Ga_Hf near the a-HfO2/a-InGaZn4O7 interface, 1.0 Å into the amorphous HfO2 from interface 1, at a site bonded to 7 O, Fermi level at the VBM of amorphous InGaZn4O7, against α-Ga and hcp Hf
functional: HISS
remark: one site in one model; includes a wider rearrangement of the stack; not converged with the cell's size; a hybrid's energy for a metal is a doubtful reference; not checked against measurements
formation energy (charge +1): 5.31 eV

Sn–O bond cleavage in SnF3-OSn(OH)3 (a cluster model of SnO2) by H2O2 in aqueous solution with the reagent's O–O bond left intact, with 3 extra explicit water molecules and 1 M etchant, route where the new group first attaches to the metal
functional: ωB97M-V/SMD//B3LYP-D4
remark: this method missed its lab check; the metal has fewer neighbors than in many solids, so may react far more easily than its film; the metal may hold too few waters; ωB97M-V's barriers on metals are below measured ones; forms with a further bridge, which can be much lower, were left out
gas-phase electronic part of the Gibbs energy barrier at 25 °C: 70.6 kJ/mol
continuum solvation part of the Gibbs energy barrier at 25 °C: -11.3 kJ/mol
zero-point part of the Gibbs energy barrier at 25 °C: 0.0 kJ/mol
thermal enthalpy part of the Gibbs energy barrier at 25 °C: 0.2 kJ/mol
entropic (-TΔS) part of the Gibbs energy barrier at 25 °C: -0.1 kJ/mol

the aqueous cleavage of the Mo-N bond of MoO2(OH)-NHMoO2OH (a cluster model of the oxidised surface of a nitride of Mo) by HCl, 3 further explicit waters, etchant at 1 mol/L, its parts already together, a path on which the metal first binds the new group
functional: LC-ωPBE-D3(BJ)/SMD//B3LYP-D4
remark: this method missed its lab check; includes the metal's uptake of water; the metal may hold too few waters; forms with a further bridge, which can be much lower, were left out
Gibbs energy of the reactant complex relative to the separated reactants (25 °C): -38.5 kJ/mol
Gibbs energy of the first transition state relative to the separated reactants (Mo-Cl forms, 25 °C): -13.8 kJ/mol
Gibbs energy of the intermediate relative to the separated reactants (with the bond whole and a new group other than water on the metal, 25 °C): -34.5 kJ/mol
Gibbs energy of the second transition state relative to the separated reactants (Mo-N breaks and H transfer, 25 °C): -12.4 kJ/mol
Gibbs energy of the product complex relative to the separated reactants (25 °C): -93.0 kJ/mol

wurtzite ZnO (space group P63mc), Na on Zn's site next to interstitial Li, in its lowest form at each charge
functional: DFT-HSE06
remark: not checked against measurements
relaxation volume (charge 0): 9.1 Å³
slope of the formation energy with tensile biaxial strain in the (001) plane (charge 0): -79 meV/%
slope of the formation energy with tensile strain under uniaxial stress along [100] (charge 0): -22 meV/%

reaction chd* → cyclo[CH2CHCHCHCHCH]* + H* on Rh(111) precovered with 1.9 (EtCp) per nm², 1.57 nm² cell, chd: 1,3-cyclohexadiene
functional: rev-vdW-DF2
remark: this method missed its lab check on clean surfaces' barriers; any barrier to entering the layer is left out
energy of the transition state relative to the gas-phase reactant: -1.70 eV

tetragonal SrTiO3 (space group I4/mcm, #140), Re_Ti center, spin-polarized, total moment 1 μB at charge state +2 and 2 μB at charge state +1
functional: DFT-HSE06
remark: depends on the cell's size; may include a distortion of the host itself
mass-weighted displacement ΔQ between the charge states (+2/+1): 1.55 amu^½ Å
largest displacement of an atom between the charge states (+2/+1): 0.09 Å

a Si dangling bond (backed by two Si and one O) near the interface of SiO2 on Si(001), 1.2 Å into the Si from interface 1, total charge 0, reaction: Si-H → bare Si + H on a nearby anion
functional: r2SCAN + harmonic transition-state theory
remark: one path at one site in one model; the products have a lower arrangement; only H's modes are counted; no tunnelling; the same calculation in HSE06 missed its lab check
kinetic isotope effect on the reverse rate, hydrogen over deuterium (at 125 °C): 4.5
kinetic isotope effect on the reverse rate, hydrogen over deuterium (at 400 °C): 2.5

otherwise bare (10-10) surface of β-Si3N4 with 3.0 H adatoms per nm², removal of one surface atom as NH3(g), 1.32 nm² surface cell
functional: HSE06//r2SCAN+rVV10
remark: not checked against measurements; a rebuilt layer, which a real surface needn't reach; an upper bound
removal energy (at the easiest site found, with any ligands taken from the surface): 5.49 eV

p(2×2) asymmetric-dimer reconstruction of clean Si(100), C atom (in C12H29N3Ta; bonded to 3 H and C; 4.4 Å above the adsorbate-free surface's top heavy atom; one of 5 alike) of reacted Ta(NtBu)(NEt2)3 (split into C12H29N3Ta (on Si) and C4H10N (on Si)), adsorbate coverage of 0.42 per nm²
functional: r2SCAN+rVV10
remark: other products may be lower
bond length C-H: 1.09 Å
bond length C-C: 1.52 Å

cubic SiC (space group F-43m, #216), P_C at the Si-core Lomer edge dislocation, Burgers vector 1/2⟨110⟩, line along ⟨110⟩, glide plane (001), core structure: 5/7 ring, one defect per 12.3 Å of line
functional: HSE06 on r2SCAN geometries
remark: the same calculation in r2SCAN missed its lab check in Si; the crystal between the cell's cores is strongly sheared
binding energy to the dislocation (positive if they attract, Fermi level 0.34 eV above the valence band): 3.17 eV
binding energy to the dislocation (positive if they attract, Fermi level 2.18 eV above the valence band): 3.17 eV

diffusion of the interstitial N along the Σ9 (221)[1-10] symmetric tilt grain boundary in CsCl-type NiAl
functional: DFT-PBEsol
remark: not checked against measurements
segregation energy from the same defect in bulk NiAl (negative if bound): -1.28 eV

aqueous conversion of [Sn(C2H4NO2)2(OH)2] (distorted octahedral, singlet, ligand bound by 2 amine N and 2 carboxyl O) to [Sn(C2H4NO2)(C2H5NO2)(OH)3] (octahedral, singlet, ligand bound by 1 amine N and 2 carboxyl O, protonated at amine N), balanced by liquid water; ligand, in any protonation state: glycinate
functional: ωB97M-V/SMD//B3LYP-D4 with no outer waters
remark: not checked against measurements
standard Gibbs energy change at 25 °C: 26.7 kJ/mol

interstitially incorporated Pd in amorphous HfO2, total charge 0, sample mean over the set of cells
functional: DFT-r2SCAN
remark: a learned potential made the glass
Bader charge of Pd (at the transition state of migration): 0.06 e
net spin moment (at the transition state of migration): 0.0 μB
distance from Pd to its nearest atom (at the transition state of migration): 2.04 Å
strain energy of the glass (at the transition state of migration): 1.73 eV

clean monoclinic ZrO2(001), ordered monolayer of the phosphonic acid C18H39O3P (R-PO(OH)2 → RPO3H* + H*, R = octadecyl, H* on a surface anion), molecular coverage 3.73 nm⁻², 1 per periodic cell
functional: optB88-vdW on rev-vdW-DF2 geometries
remark: not checked against measurements; the surface may rebuild to a lower form; includes a rearrangement of the surface
reaction energy per molecule (from the uncoated surface and the gas, negative if favourable): -5.43 eV

a bilayer of PtSSe (S-Pt-Se from the bottom) midway between AbC AcB and AbC BaC stacking, sites lettered from the bottom, anions in capitals
functional: DFT (LDA)
remark: not checked against measurements
energy relative to AbC AcB stacking: 25.59 meV per unit cell
interlayer spacing between the facing atomic planes: 2.786 Å
electrostatic potential step (vacuum above minus below): 1111.2 mV

beta-Ga2O3 (space group C2/m, #12), Gd_Ga center, Ga(oct) site, charge state 0, [defect] = 1 × 10²⁰ cm⁻³, directional average
functional: HSE06 (partly with r2SCAN force constants) + T-matrix and Boltzmann transport
remark: the same calculation in r2SCAN missed its lab check
lattice thermal conductivity at 300 K (with only the defect's mass change): 14.6 W/(m K)
lattice thermal conductivity at 300 K (with only the defect's force-constant change): 13.6 W/(m K)

the gas-phase oxidative addition Ir(hfac)(CO)2 + Si2H6 → Ir(SiH3)2(hfac)(CO)2, hfac: hexafluoroacetylacetonate
functional: ωB97X-D3(BJ)
Hirshfeld charge on the Ir in the first reactant: 0.10 e
Si-Si distance (reacting bond in the second reactant): 2.33 Å
Si-Si Mayer bond order (reacting bond in the second reactant): 0.95
Hirshfeld charge on the Si at the reaction site in the second reactant: 0.2 e

the second transition state in the aqueous cleavage of the In-O bond of InCl2(H2O)-OIn(OH)2(H2O) (a cluster model of In2O3) by HF, 3 further explicit waters, etchant at 1 mol/L, a path on which the metal first binds the new group; at this point: In-O breaks
functional: B3LYP-D4/C-PCM
In-O distance (bond to the leaving group): 3.071 Å
magnitude of the imaginary frequency: 76 cm-1

Si0.5Ge0.5(100), with OH on each dimer's Si and H on its Ge, on alternate sides of the row, etch step (*GeH)(*Si)2Si(OH) + HF(g) + HF(g) → (*GeH)(*Si)SiF(OH) + *SiH + HF(g) (HF breaking the Si-Si back bond, with a second HF as the proton's relay), at the Si that starts bonded to O at 1.66, Si at 2.35, Si at 2.36 and Ge at 2.47 Å, whose 2.35 Å bond breaks, 1.22 nm² cell
functional: HSE06-D3(BJ)//r2SCAN+rVV10 with a ωB97M-V cluster correction
remark: r2SCAN+rVV10 missed its lab check on barriers; one random arrangement of the alloy
activation barrier (from the adsorbed state): 1.70 eV
transition-state energy (relative to the separated reactants): 0.43 eV
reverse barrier (from the adsorbed products): 1.62 eV

amorphous In-Ga-Zn oxide (In:Ga:Zn = 5:1:3), In atom (neighbours O at 2.06, 2.09, 2.15 and 2.19 Å; H at 1.84 Å; nearest metal Zn at 3.15 Å; 1.84 Å from the defect) at an O vacancy holding two H (charge 0; as two H on metals; the missing O was bonded to 2 In and 2 Zn; nearest metals In at 2.1 Å, Zn at 2.3 Å, In at 2.4 Å, Zn at 2.6 Å and Zn at 3.7 Å)
functional: DFT-r2SCAN
remark: not checked against measurements; a learned potential made the glass; with the core hole its sign may differ
initial-state In 1s binding-energy shift (relative to its element's mean in the defect-free film): 0.09 eV
initial-state In 1s binding-energy shift (relative to the same atom without the defect): 0.41 eV

HfSiO4 (space group I41/amd), N on O's site next to Y on Hf's site, charge 0, Cs symmetry, atom: the defect's N, with 1 Si, 1 Hf and 1 Y as neighbours
functional: DFT-r2SCAN
single-atom (Einstein) wavenumber (stiffest axis, with all other atoms held): 772 cm-1
single-atom (Einstein) wavenumber (middle axis, with all other atoms held): 376 cm-1
single-atom (Einstein) wavenumber (softest axis, with all other atoms held): 252 cm-1

P-4m2 phase of GaAlAs2 with cadmium substituted for 6.25% of its gallium atoms (6.8×10²⁰ dopants per cm³), ordered alloy supercell, periodic charge-neutral doping, pristine r2SCAN lattice constants, SOC not included
functional: DFT-r2SCAN
remark: not checked against measurements
Fermi level below the valence band edge: 0.178 eV
Fermi level below the conduction band edge: 1.591 eV

diamond (C), (Al_C–H_i) defect complex, spin-polarized, total moment 0 μB at charge state 0 and 1 μB at charge state -1
functional: HISS
remark: the pair isn't bound at some charges
mass-weighted displacement ΔQ between the charge states (0/-1): 2.74 amu^½ Å
largest displacement of an atom between the charge states (0/-1): 1.09 Å

amorphous Al2O3 with 7.2 OH groups/nm², C atom (bonded to H and 2 C; one of 5 alike) of intact adsorbed SiPh(OMe)3, adsorbate coverage of 0.45 per nm²
functional: r2SCAN ΔSCF on r2SCAN+rVV10 geometries
remark: its lab check passed, but had no case like this; one small patch, and a learned potential made the glass; the surface is metastable, as it has a lower form
core-level C 1s binding energy (from the vacuum level of the adsorbate-free surface, calibrated to one measured line): 290.21 eV